First-principles data

Compound, Space group, measured, Method, Remark, Heat of formation [eV atom⁻¹]
IrNi2PdSi4, No. 6, -, PBEsol, -, -0.64
cubic perovskite HfO3Pb, -, -, PBEsol, -, -2.53
AlAs3GaIn, No. 44, -, r2SCAN, -, -0.48
NaSbSeTe, No. 160, -, WC, doubtful: it includes the strain energy of another functional's geometry, -0.53
FeN2W, No. 187, -, WC, doubtful: it includes the strain energy of another functional's geometry, -0.61
ordered Hf0.5Zr0.5O2, No. 65, -, LDA, doubtful: it includes the strain energy of another functional's geometry, -3.82
Ge2SeCTe5, P3m1, -, MACE-MPA-0 (machine-learned potential), doubtful: it includes the strain energy of another functional's geometry, 0.45
rutile HfO2, -, HfO2 (phase not stated): formation enthalpy = -1114 kJ/mol (298 K), optB86b-vdW, doubtful: it includes the strain energy of another functional's geometry, -3.77